{"formula": "NbO(NH2)(g) dissociating to NbO(g) and NH2(g)", "xc": "CCSD(T)//ωB97X-D3(BJ)", "remark": "not checked against measurements; some of this molecule's thresholds have a large triples correction", "bond dissociation energy at 0 K [eV]": 3.63}
{"formula": "rutile SnO2", "sg": "P42/mnm", "case": "Si on Sn's site, neutral, 1e20 defects/cm³", "xc": "PBEsol (partly with r2SCAN force constants) + T-matrix and Boltzmann transport", "remark": "the same calculation in r2SCAN missed its lab check", "mean phonon-defect scattering rate from the force-constant change alone (1.5 THz) [ns⁻¹]": 0.50, "mean phonon-defect scattering rate from the force-constant change alone (2 THz) [ns⁻¹]": 1.6, "mean phonon-defect scattering rate from the force-constant change alone (3 THz) [ns⁻¹]": 19, "mean phonon-defect scattering rate from the force-constant change alone (4 THz) [ns⁻¹]": 46, "mean phonon-defect scattering rate from the force-constant change alone (6 THz) [ns⁻¹]": 43, "mean phonon-defect scattering rate from the force-constant change alone (8 THz) [ns⁻¹]": 120}
{"formula": "amorphous In-Zn mixed oxide with a molar In-to-Zn ratio of 1:2", "case": "O atom (bonded to 2 In and 2 Zn; 2.70 Å from the defect) at an O vacancy holding one H (charge +1; as H on metal; the missing O was bonded to 4 In; nearest metals In at 1.9 Å, In at 2.2 Å, In at 2.5 Å, Zn at 2.9 Å and In at 2.9 Å)", "xc": "HSE06 on r2SCAN geometries", "remark": "such values missed their lab check; a learned potential made the glass", "quadrupole coupling C_Q of ¹⁷O [MHz]": -1.22}
{"formula": "amorphous In-Ga mixed oxide with a molar In-to-Ga ratio of 1:2", "case": "O atom (bonded to 1 In and 3 Ga; to 3 Ga without the defect; 3.36 Å from the defect) at an O vacancy (charge 0; the missing O was bonded to 1 In and 3 Ga; nearest metals In at 1.8 Å, Ga at 1.9 Å, Ga at 2.3 Å, Ga at 2.3 Å and Ga at 3.2 Å)", "xc": "LAK on r2SCAN geometries", "remark": "such values missed their lab check; a learned potential made the glass", "quadrupole coupling C_Q of ¹⁷O [MHz]": 2.23}
{"formula": "zincblende BP", "sg": "F-43m, cubic", "case": "Zr_B, 1E20 defects/cm3 of charge +1, Zr relaxes away from the ideal site, phonon scattering by carriers not included", "xc": "r2SCAN + T-matrix and Boltzmann transport", "remark": "this method missed its lab check on dopants that give free carriers", "lattice thermal conductivity at 300 K (free paths limited by boundaries to 20 nm) [W/(m K)]": 23.6, "lattice thermal conductivity at 300 K (free paths limited by boundaries to 100 nm) [W/(m K)]": 45.6, "lattice thermal conductivity at 300 K (free paths limited by boundaries to 1000 nm) [W/(m K)]": 68.7}
{"formula": "amorphous InGaZnO4 (cooled at 270 K/ps)", "case": "In atom (neighbours O at 2.03, 2.13, 2.14, 2.14 and 2.59 Å; nearest metal In at 3.15 Å; 5.29 Å from the defect) at an O vacancy holding one H (charge 0; as H on metal; the missing O was bonded to 2 In, 1 Ga and 1 Zn; nearest metals Ga at 1.8 Å, Zn at 1.8 Å, In at 2.3 Å, In at 3.5 Å and In at 3.6 Å)", "xc": "r2SCAN meta-GGA", "remark": "a learned potential made the glass; this form is never the stable one in HSE06", "net s spin on the atom (in its PAW sphere) [electrons]": 0.010, "net p spin on the atom (in its PAW sphere) [electrons]": 0.013, "net d spin on the atom (in its PAW sphere) [electrons]": 0.008}
{"formula": "PhSH adsorbed on Si(100)-(2×1), with one OH and one H on each dimer, and every OH on the same side of the row", "case": "not dissociated, surface concentration 0.85E14 cm-2", "xc": "r2SCAN+rVV10", "shortest hydrogen bond (O-H···S, from the surface's H to the acceptor) [Å]": 2.38}
{"formula": "amorphous In-Ga-Zn oxide (In:Ga:Zn = 1:3:6)", "case": "O atom (bonded to 1 Ga and 2 Zn at 1.83 to 1.97 Å), defect-free, quenched sample 1", "xc": "HSE06 on r2SCAN geometries", "remark": "such values missed their lab check; a learned potential made the glass", "quadrupole coupling C_Q of ¹⁷O [MHz]": 5.32}
{"formula": "CF3 adsorbed on bare W(110)", "case": "coverage 0.88 per nm², intact", "xc": "r2SCAN+rVV10", "remark": "at best metastable, as a reacted form is lower in r2SCAN+rVV10", "net Bader charge on the adsorbate [e]": -0.72, "work function change on adsorption [eV]": 0.02, "magnitude of the adsorbate's Hirshfeld spin moment [μB]": 0.00}
{"formula": "aqueous-phase conversion of [SrF(H2O)7]⁺ to [SrF(OH)(H2O)6] with release of H⁺", "xc": "PBE0-D3(BJ)/SMD//B3LYP-D4 with 12 explicit outer waters", "remark": "the same calculation in ωB97M-V/SMD missed its lab check; the method's mean absolute error on like measurements is 2.2 log units", "pKa at 25 °C": 11.9}
{"formula": "the Σ3 (77-2)/(1 1 10)[1-10] asymmetric tilt grain boundary in bcc Nb", "xc": "r2SCAN meta-GGA", "remark": "not checked against measurements", "work of separation [J/m²]": 4.02}
{"formula": "orthorhombic ZrNiH", "sg": "Cmcm, orthorhombic", "case": "DFT-r2SCAN optimised structure, a_0 < c_0 < b_0", "xc": "HSE06 + Boltzmann transport with a constant mean free path", "remark": "the same calculation in r2SCAN missed its lab check; so anisotropic that a polycrystal's value can lie far from the mean", "apparent carrier density from the size of the mean Hall coefficient at 295 K [×10²² cm⁻³]": 8.68, "Hall mobility at 295 K per nm of mean free path [cm²/(V s)]": 0.669}
{"formula": "the gas-phase ligand exchange SiHCl3 + SiH2I2 → SiHCl2I + SiH2ClI", "xc": "ωB97X-D3(BJ)", "reaction entropy at 298 K and 1 bar [J/(mol K)]": 16.5, "zero-point contribution to the reaction enthalpy [kJ/mol]": 0.0}
{"formula": "clean (-111)-oriented monoclinic HfO2 surface", "case": "Cl atom (in Cl3Si; bonded to Si, and to Hf of the surface; one of 2 alike) of reacted SiCl4 (split into Cl3Si (on Hf and O) and Cl (on Hf)), adsorbed at an areal density of 0.76/nm²", "xc": "r2SCAN+rVV10", "remark": "other products may be lower", "bond length Cl-Si [Å]": 2.06, "bond length Cl-Hf (to the surface) [Å]": 3.07, "height above the adsorbate-free surface's top heavy atom [Å]": 1.8}
{"formula": "amorphous In-Ga-Zn-O (In:Ga:Zn = 2:2:1)", "case": "O atom (of a hydroxyl; neighbours Zn at 2.00 Å (which has 4 O), In at 2.18 Å (6 O); H at 0.976 Å; 0.98 Å from the defect) at interstitial H (charge +1; as a hydroxyl; nearest metals Zn at 2.4 Å, Zn at 2.4 Å, In at 2.7 Å, In at 3.4 Å and Ga at 3.5 Å)", "xc": "HSE06 ΔSCF on r2SCAN geometries", "remark": "a learned potential made the glass; without the cell's charged background, about 0.2 eV higher per unit of positive charge", "core-level O 1s binding-energy shift (relative to its element's mean in the defect-free film) [eV]": 1.24}
{"formula": "TiCp2Cl2 adsorbed on α-cristobalite SiO2(101) with 4.9 single silanols per nm²", "case": "not dissociated, surface concentration 0.61E14 cm-2", "xc": "r2SCAN+rVV10", "remark": "this method missed its lab check", "adsorption energy (negative if bound) [eV]": -0.95}
{"formula": "Ba:ZrO2 in the antipolar Pbca phase, 3.12 cation% Ba, with compensating V_O on 1.56% of O sites", "case": "epitaxially strained to the (001) plane of the polar phase at +1% biaxial strain, in its own lowest-energy orientation, single Zr31BaO63 SQS", "xc": "r2SCAN+rVV10", "remark": "not checked against measurements", "shortest edge of the pseudocubic cell [Å]": 5.009, "middle edge of the pseudocubic cell [Å]": 5.113, "longest edge of the pseudocubic cell [Å]": 5.344}
{"formula": "*NH3 → *NH2 + *H on C54-TiSi2(111) (Si-terminated)", "xc": "optB88-vdW//rev-vdW-DF2", "remark": "not checked against measurements", "reaction energy (each species adsorbed separately) [eV]": -0.34}
{"formula": "Pd(NH3)(OH)(H2O)2⁺ (aq)", "case": "square-planar geometry, singlet state", "xc": "B3LYP-D4/C-PCM with no outer waters", "highest harmonic wavenumber [cm-1]": 3797}
{"formula": "gas-phase dissociation AlMe2(NEtMe) → AlMe2 + NEtMe", "xc": "B2GP-PLYP-D3(BJ)//ωB97X-D3(BJ)", "remark": "not checked against measurements", "bond dissociation energy at 0 K [eV]": 4.04}
{"formula": "amorphous In-Zn mixed oxide with a molar In-to-Zn ratio of 1:3", "case": "O atom (of a hydroxyl; neighbours Zn at 1.96 Å (which has 4 O), In at 2.13 Å (6 O); H at 0.966 Å; 0.97 Å from the defect) at interstitial H (charge -1; as a hydroxyl; nearest metals Zn at 2.4 Å, In at 2.5 Å, Zn at 2.6 Å, In at 2.6 Å and Zn at 2.8 Å)", "xc": "LAK ΔSCF on r2SCAN geometries", "remark": "a learned potential made the glass; metals trap two of the electrons, and in HSE06 such forms are almost never as stable as charge +1; includes a lasting rearrangement of the glass; without the cell's charged background, about 0.2 eV higher per unit of positive charge", "core-level O 1s binding-energy shift (relative to its element's mean in the defect-free film) [eV]": 1.43}
{"formula": "bare Ru(0001)", "case": "ordered monolayer of the carboxylic acid C11H5F17O2 (R-COOH → RCOO* + ½ H2, R = 1H,1H,2H,2H-perfluorodecyl), 2.27 molecules per nm², 1 per cell", "xc": "rev-vdW-DF2", "remark": "this kind of calculation missed its lab check; such changes were mostly too negative", "change in work function on coating [eV]": -0.72}
{"formula": "Cu substituting for Ta in amorphous TaB2", "case": "site-averaged", "xc": "r2SCAN meta-GGA", "remark": "not checked against measurements; a learned potential made the glass; some hops end in hardly any well; sites were chosen for an easy hop of the host's atom", "barrier to hop into a neighbouring Ta vacancy [eV]": 0.25}
{"formula": "free pair of neutral fluorine atoms", "case": "energies in the center-of-mass system, collision at zero impact parameter, lowest state found", "xc": "scalar-relativistic CCSD(T)", "remark": "not checked against measurements; less sure, as one determinant describes the pair poorly", "distance of closest approach (at 300 eV) [Å]": 0.448}
{"formula": "interstitial H in amorphous In-Ga-Zn oxide (In:Ga:Zn = 4:1:1)", "case": "charge -1, with H bonded to In at 1.83 Å, In at 2.01 Å, and 2.30 Å from the nearest O", "xc": "r2SCAN meta-GGA", "remark": "a learned potential made the glass; this method's wavenumbers just missed their lab check", "highest harmonic wavenumber of H [cm-1]": 1430, "Bader charge of H [e]": -0.43}
{"formula": "Al:Hf0.5Zr0.5O2 in the antipolar Pbca phase, 6.25 cation% Al, with compensating V_O on 1.56% of O sites", "case": "epitaxially strained to the (001) plane of the polar phase at -2% biaxial strain, in its own lowest-energy orientation, single Hf15Zr15Al2O63 SQS", "xc": "r2SCAN+rVV10", "remark": "not checked against measurements", "shortest edge of the pseudocubic cell [Å]": 4.919, "middle edge of the pseudocubic cell [Å]": 5.135, "longest edge of the pseudocubic cell [Å]": 5.220}
{"formula": "Al(CH3CH(CH2)CH3)2(N(CH3)2) adsorbed on Al-terminated Al3Ti(110)", "xc": "rev-vdW-DF2", "zero-point energy change on adsorption [eV]": 0.01, "net Bader charge on the adsorbate [e]": -0.57, "work function change on adsorption (one adsorbate per 1.87 nm²) [eV]": -0.27, "highest harmonic wavenumber of the adsorbate [cm-1]": 3001}
{"formula": "gas-phase ion-pair formation e⁻ + MoMe(CO)2 → Mo(CO)2⁺ + CH3⁻ + e⁻", "xc": "ωB97M-V//ωB97X-D3(BJ)", "remark": "not checked against measurements", "thermochemical threshold energy at 0 K [eV]": 9.15}
{"formula": "amorphous In-Ga-Zn-O (In:Ga:Zn = 1:2:1)", "case": "O atom (neighbours Ga at 1.92 Å (which has 5 O), Zn at 1.92 Å (4 O), Zn at 1.95 Å (4 O), In at 2.41 Å (6 O)), melt-quench model no. 4, without defects, 1 eV smearing, energy calibration from the experimental ZnO peak position", "xc": "r2SCAN with half a core hole", "remark": "not checked against measurements; a learned potential made the glass", "peak cross-section of the O K-edge absorption (1st of 3 peaks) [Mb]": 1.00, "peak cross-section of the O K-edge absorption (2nd of 3 peaks) [Mb]": 0.85, "peak cross-section of the O K-edge absorption (3rd of 3 peaks) [Mb]": 0.99}
{"formula": "gas-phase ion-pair formation e⁻ + SbH2(OMe) → SbH(OMe)⁺ + H⁻ + e⁻", "xc": "ωB97M-V//ωB97X-D3(BJ)", "remark": "not checked against measurements", "thermochemical threshold energy at 0 K [eV]": 9.68}
{"formula": "electron-capture-induced dissociation of vapor-phase W(C6H6) into C6H6 and W⁻", "xc": "PBE0-D3(BJ)//ωB97X-D3(BJ)", "remark": "not checked against measurements; a ground state's spin is unsure", "thermochemical threshold energy at 0 K [eV]": 1.18}
{"formula": "t-ZrO2", "case": "P_Zr", "xc": "HSE06 hybrid DFT", "remark": "this method missed its lab check", "highest stable charge [e]": 1, "lowest stable charge [e]": -1}